Calculations on a Zn atom (neighbours O at 1.87, 1.99 and 2.07 Å; H at 1.72 Å; nearest metal Ga at 2.95 Å; 1.72 Å from the defect) at an O vacancy holding one H (charge 0; as H on metal; the missing O was bonded to 1 Ga and 2 Zn; nearest metals Ga at 1.7 Å, Zn at 2.1 Å, In at 2.6 Å, Zn at 3.0 Å and Zn at 3.4 Å) in amorphous-phase InGaZnO₄ with LAK on r2SCAN geometries (remark: a learned potential made the glass; this form is never the stable one in HSE06) yield a s-orbital spin population in the atom's PAW sphere of 0.004 electrons, a p-projected spin density integrated over the atomic PAW sphere of 0.005 electrons and a spin-up minus spin-down d occupation in the atom's PAW sphere of 0.002 electrons.